We ran r2SCAN+rVV10 on the reaction SiH3(NiPr2) → SiH3* + NiPr2* (dissociative adsorption) on clean ZnO(10-10) surface (wurtzite, B4) (1.34 nm² surface cell) (remark: charge probably enters the slab's conduction band, so it's sensitive to the k-mesh and method; other bonds change too; the path was followed in a higher electronic state) and found that its ZPE(product) − ZPE(separated reactants) is -0.04 eV.

We ran harmonic transition-state theory on r2SCAN+rVV10//rev-vdW-DF2 on SiH(CH3)3* dissociation to Si(CH3)3* + H* on Cl/Ir(111) with 7.8 Cl atoms/nm² (surface cell area 1.03 nm²) (remark: the same calculation in rev-vdW-DF2 missed its lab check on clean surfaces' barriers; the search may have missed a lower arrangement of the layer; may be too fast, as any rise to the separated fragments isn't counted) and found that its decadic logarithm of the forward rate coefficient in s⁻¹ at 200 °C is 7.5, its decadic logarithm of the forward rate coefficient in s⁻¹ at 300 °C is 8.0 and its decadic logarithm of the forward rate coefficient in s⁻¹ at 400 °C is 8.3.

When the reaction O-H* + Si2Cl6 + H2O → O-Si(SiCl3)Cl2* + HCl + H2O (first ligand exchange; SiCl3 = trichlorosilyl) on α-cristobalite SiO2(101) with 4.9 single silanols per nm² (1.63 nm² cell) is calculated with RPBE//r2SCAN+rVV10 (remark: r2SCAN+rVV10 missed its lab check on barriers), the barrier height ΔE‡ referenced to the adsorbed reactant state is 0.67 eV, the saddle-point energy relative to the reactant asymptote is 0.82 eV, the activation barrier for the reverse reaction, starting from the adsorbed products is 1.11 eV and the overall barrier height including desorption, max(E_j − E_i) over all states i and later states j is 0.82 eV.

When the reaction Ga(CH3)3(g) + H* → Ga(CH3)2* + CH4(g) (exchange with a surface group; the molecule's C atom bonds to the surface group's H atom, and the rest of the molecule stays on the surface) at a surface N atom on InN(000-1) surface with hydrogen adatoms (H coverage of 3/4 monolayer, surface supercell of 1.30 nm²) is calculated with HSE06-D3(BJ)//r2SCAN+rVV10 (remark: not checked against measurements), the forward reaction barrier from the adsorbed state is 1.70 eV, the ΔE_TS with reactants at infinite separation as reference is -0.32 eV and the E_a,rev (from adsorbed products) is 0.77 eV.

When Cu(dmap)2 adsorbed on Al-terminated θ-CuAl2(001) precovered with 2.7 CH3CH(CH2)CH3 per nm² (1.83 nm² cell, dmap: 1-dimethylamino-2-propoxide) is calculated with RPBE//rev-vdW-DF2 (remark: the same calculation in rev-vdW-DF2 missed its lab check on clean surfaces; the surface itself rearranges; the layer rearranges into a higher form than its reference, and a lower one may exist; a bond is so stretched that an adsorbate may be little more than its pieces; the search may have missed a lower arrangement of the layer; the clean surface was searched harder than the layer; it binds differently on the clean surface), the adsorption energy difference from the bare surface (positive if weaker) is 2.66 eV.

When La-doped InGaZnO4 (R3m, 11.1% of Zn sites substituted, 1.4×10²¹ cm⁻³) (crystal with separate Ga and Zn layers, neutral dopants in a periodic supercell, undoped r2SCAN lattice parameters, without SOC) is calculated with TASK on r2SCAN geometries (remark: the same calculation in HSE06 missed its lab check), the E_F − E_V is 4.080 eV, the increase in the optical gap ΔE_g,opt is 1.424 eV, the electron optical mass is 0.479 mₑ and the bare free-carrier plasmon energy is 1.98 eV.

When Gd on Hf's site in HfSiO4 (I41/amd) (with the pure elements as reservoirs) is calculated with rev-vdW-DF2 with HSE06 band edges (remark: the guest's 4f shell is frozen; not checked against measurements), the formation energy (E_F = E_g/2) is 0.81 eV and the q minimizing the formation energy E_f(q) at E_F = E_g/2 above the VBM is -1 e.

When an isolated H atom on a single MoSe2 layer is calculated with GGA-PBEsol (remark: not checked against measurements), the E_ads (vs. isolated atom, negative = bound) is -1.119 eV.

We ran r2SCAN+rVV10 on Sr-doped rocksalt Zn0.67Mg0.33O with 16.7% of the cation sites substituted (unstressed, disorder represented by a single Zn24Mg16Sr8O48 quasirandom cell) and found that its mean Zn charge state from Bader partitioning, positive for electron loss is 1.28 e, its mean Mg charge state from Bader partitioning, positive for electron loss is 1.75 e, its mean Sr charge state from Bader partitioning, positive for electron loss is 1.52 e and its mean O charge state from Bader partitioning, positive for electron loss is -1.48 e.

We ran GGA-PBEsol on a Mg monomer on Mo(100) and found that its adatom–Mo bond length (shortest) at the lowest-barrier diffusion transition state is 2.78 angstrom, its vertical distance above the clean surface's outermost atom at the saddle of the minimum-barrier hop is 2.12 angstrom, its Bader charge at the transition state for the most favourable hop is 0.77 e and its adatom local spin magnetic moment, magnitude, by Hirshfeld analysis at the saddle of the minimum-barrier hop is 0.00 Bohr magnetons.

We ran r2SCAN+rVV10 on one Se atom on free-standing graphene with a divacancy rebuilt as three pentagons and three heptagons (landing-site geometry) and found that its out-of-plane distance from the sheet's midplane is 2.16 angstrom, its partial charge on Se (Bader) is -0.11 e, its site-projected magnetic moment of Se inside its PAW sphere is 0.00 Bohr magnetons, its nearest-neighbour Se(guest)–C(sheet) separation is 2.00 angstrom, its maximum displacement of the membrane atoms is 0.28 angstrom and its total spin magnetic moment is 0.00 Bohr magnetons.

When Li_i at the Ga-terminated core of the 30° Shockley partial in gallium arsenide (GaAs) (F-43m) (Burgers vector 1/6⟨112⟩, line along ⟨110⟩, glide plane (111), core structure: glide set, with its core atoms paired along the line, one defect per 16.0 Å of line) is calculated with HSE06 on r2SCAN geometries (remark: not checked against measurements), the most stable charge state at the dislocation core with the Fermi level at mid-gap is 1 e and the thermodynamically stable defect charge state in bulk, midgap Fermi level is 1 e.

We ran PBEsol + non-self-consistent spin-orbit coupling on rescaled r2SCAN geometries on a free-standing [0001] NW (diameter 1.25 nm) of Pd2Al3 (P-3m1) (40 atoms/cell, cell formula Al24Pd16, 300 K, I ∥ wire axis) (remark: not checked against measurements) and found that its Sharvin conductance is 7.88 G₀, its ballistic Landauer conductance per cross-sectional area G/A is 0.498 ×10¹⁵ S/m², its bulk-normalized ballistic conductance per area is 1.11 and its σ/σ_bulk in the constant relaxation time approximation with τ = τ_bulk is 0.749.

When an O atom (neighbours Ga at 1.85 Å (which has 4 O), Zn at 2.07 Å (5 O), In at 2.09 Å (5 O); 2.43 Å from the defect) at an O vacancy (charge +2; the missing O was bonded to 1 In and 2 Ga; nearest metals Ga at 2.4 Å, In at 2.5 Å, Ga at 2.5 Å, Zn at 2.9 Å and Zn at 3.3 Å) in amorphous 1:3:2 indium-gallium-zinc oxide (broadening of 1 eV, energy axis shifted so the ZnO peak matches experiment) is calculated with r2SCAN with a full core hole (remark: such values missed their lab check; a learned potential made the glass), the onset energy of the oxygen K-edge NEXAFS spectrum at the 0.25 Mb level is 531.51 eV, the center of mass of the O K-edge XAS spectrum between 528 and 548 eV is 538.33 eV, the energy position of peak 1 of 3 in the O K-edge X-ray absorption near-edge structure is 533.7 eV, the energy of the 2nd of 3 peaks in the O K-edge XANES is 535.1 eV and the energy position of peak 3 of 3 in the O K-edge absorption spectrum is 539.4 eV.

We ran r2SCAN+rVV10 on an interstitial H defect in the near-interface region of an amorphous HfO2/monolayer WSe2 stack (0.3 Å into the monolayer WSe2 from interface 2, bonded to 1 O at charge +1, bonded to 1 Se at charge -1, Fermi level at the VBM of monolayer WSe2, against H2 molecules) (remark: one site in one model; not checked against measurements) and found that its E_form(q = 0) is 1.86 eV and its E_form(q = -1) is 2.90 eV.

When an aluminum-for-silicon substitution next to an aluminum-for-silicon substitution in beta-silicon nitride (P6_3/m) (charge -1, spin 1/2, about Cs symmetry, nucleus: N with 3 Si at 1.74 to 1.75 Å, 2.84 Å from the atom with the most spin, mean of 2 alike) is calculated with PBEsol on HSE06 geometries, the isotropic ¹⁴N hfcc is 4.24 MHz, the ¹⁴N anisotropic hyperfine constant b (A∥ = a + 2b) is 5.27 MHz, the e²Qq/h (¹⁴N) is -1.32 MHz and the site spin magnetisation (Voronoi-cell integration) is 0.099 electrons.